Calculations on Ni2Co2Se5 (P63/mmc, No. 194) with r2SCAN+rVV10 yield a shear modulus of 40 GPa and a Young's modulus of 102 GPa. Calculations on Fe2Pd5Pt2 (Cm, No. 8) with r2SCAN meta-GGA yield a shear modulus of 66 GPa and a Young's modulus of 178 GPa. With r2SCAN meta-GGA, we obtain for Pt2GaO6 (P42/mnm, No. 136) a shear modulus of 98 GPa and a Young's modulus of 259 GPa. Calculations on Ac6AsS5 (P63/mmc) with r2SCAN meta-GGA yield a shear modulus of 36 GPa and a Young's modulus of 93 GPa. With r2SCAN meta-GGA, we obtain for Zr6IrTe2 (P-62m, No. 189) a shear modulus of 62 GPa and a Young's modulus of 160 GPa. Calculations on Co2Ir (P-3m1) with r2SCAN meta-GGA yield a shear modulus of 132 GPa and a Young's modulus of 334 GPa. Calculations on Ta4SeS (P4/nmm) with r2SCAN+D4 yield a shear modulus of 49 GPa and a Young's modulus of 124 GPa. Calculations on Ta2CoIr3 (I41md, No. 109) with r2SCAN meta-GGA yield a shear modulus of 127 GPa and a Young's modulus of 332 GPa. Calculations on Zr2CoGa8 (P4/mmm, No. 123) with r2SCAN meta-GGA yield a shear modulus of 51 GPa and a Young's modulus of 133 GPa. With r2SCAN meta-GGA, we obtain for LaHfTaO6 (P212121) a shear modulus of 85 GPa and a Young's modulus of 218 GPa. Calculations on MnCr3O6 (P21, No. 4) with r2SCAN+U yield a shear modulus of 104 GPa and a Young's modulus of 271 GPa. With r2SCAN+rVV10, we obtain for RbAl7O2N6 (I-4m2, No. 119) a shear modulus of 87 GPa and a Young's modulus of 221 GPa. With r2SCAN meta-GGA, we obtain for CsPr5Ru9Ir3Si10Bi2 (Pmm2, No. 25) a shear modulus of 61 GPa and a Young's modulus of 150 GPa. With r2SCAN meta-GGA, we obtain for ScHf3Al8 (R3m) a shear modulus of 101 GPa and a Young's modulus of 237 GPa. Calculations on Fe2ZrSi (Fm-3m, No. 225) with r2SCAN meta-GGA yield a shear modulus of 126 GPa and a Young's modulus of 318 GPa. Calculations on Sr7AgCu24O32 (Cmmm, No. 65) with r2SCAN+U yield a shear modulus of 40 GPa and a Young's modulus of 106 GPa.